| crystal | method | remark | inverse areal capacitance of the interface with ions free to relax [m²/F] | added EOT (electronic + ionic response) [Å] |
|---|---|---|---|---|
| tetragonal MgF2(100) on top of bcc Mo(110) | r²SCAN+rVV10 | an idealized interface; this method failed its lab check | -2.0 | -0.7 |
| amorphous Ge3N4 on Ge(001), slab 2 of 3 | r²SCAN+rVV10 | an idealized interface; not checked against measurements | 0.9 | 0.3 |
| hexagonal BN(0001) on top of bcc W(111) | r²SCAN+rVV10 | an idealized interface; this method failed its lab check | -7.2 | -2.5 |
| orthorhombic SrHfO3(010) on top of cubic RuAl(100) | r²SCAN+rVV10 | an idealized interface; this method failed its lab check | 0.0 | 0.0 |
| orthorhombic Si2N2O(110) on top of hexagonal Ru(0001) | r²SCAN+rVV10 | an idealized interface; this method failed its lab check | -1.3 | -0.5 |
| ferroelectric orthorhombic HfO2(100) on top of cubic ZrN(100) | r²SCAN+rVV10 | an idealized interface; this method failed its lab check | 0.2 | 0.1 |
| cubic BaZrO3(100) on top of β-Mo2N(001) | r²SCAN+rVV10 | carriers leaked into the film; it rests on a soft mode; an idealized interface; this method failed its lab check | 0.6 | 0.2 |
| X1-La2SiO5(100) on top of cubic Fe(110) | r²SCAN+rVV10 | an idealized interface; this method failed its lab check | -1.1 | -0.4 |
| cubic Lu2O3(110) on top of bcc Ta(110) | r²SCAN+rVV10 | an idealized interface; this method failed its lab check | -0.6 | -0.2 |
| orthorhombic ScAlN2(110) on top of cubic FeCo(110) | r²SCAN+rVV10 | an idealized interface; this method failed its lab check | -0.7 | -0.3 |
| trigonal Mg(OH)2(0001) on top of monolayer WS2 | r²SCAN+rVV10 | an idealized interface; this method failed its lab check | 7.2 | 2.5 |
| X1-La2SiO5(010) on top of rutile IrO2(110) | r²SCAN+rVV10 | an idealized interface; this method failed its lab check | 0.2 | 0.1 |
| cubic HfO2(110) (distorted by relaxation) on top of rutile RuO2(100) | r²SCAN+rVV10 | it rests on a soft mode; an idealized interface; this method failed its lab check | 2.3 | 0.8 |
| Pca21 HfO2(210) on P-6m2 WN(0001) | r²SCAN+rVV10 | an idealized interface; this method failed its lab check | -1.5 | -0.5 |
| SiO2(001) [I-42d] on top of fcc Ni(100) | r²SCAN+rVV10 | an idealized interface; this method failed its lab check | -2.5 | -0.9 |
| cubic C(111) on top of fcc Al(111) | r²SCAN+rVV10 | an idealized interface; this method failed its lab check | -2.7 | -0.9 |
| Ia-3 La2O3(110) on Fm-3m Au(110) | r²SCAN+rVV10 | an idealized interface; this method failed its lab check | -0.6 | -0.2 |
| Fd-3m C(111) on Fm-3m NiSi2(111) | r²SCAN+rVV10 | an idealized interface; this method failed its lab check | -2.9 | -1.0 |
| cubic SrF2(111) on top of bcc W(110) | r²SCAN+rVV10 | an idealized interface; this method failed its lab check | -2.5 | -0.9 |
| HfO2(011) [Pbca] on top of fcc Ag(111) | r²SCAN+rVV10 | an idealized interface; this method failed its lab check | 0.7 | 0.2 |
| a-Si3N2O3 on top of Si(100), slab 2 of 3 | r²SCAN+rVV10 | an idealized interface; not checked against measurements | 7.3 | 2.5 |
| Fm-3m MgO(100) on P63/mmc Co(0001) | r²SCAN+rVV10 | an idealized interface; this method failed its lab check | -1.5 | -0.5 |
| HfO2(010) [Pbca] on top of cubic HfN(100) | r²SCAN+rVV10 | an idealized interface; this method failed its lab check | 0.6 | 0.2 |
| Fm-3m BaF2(111) on Fm-3m Cu(111) | r²SCAN+rVV10 | an idealized interface; this method failed its lab check | -1.1 | -0.4 |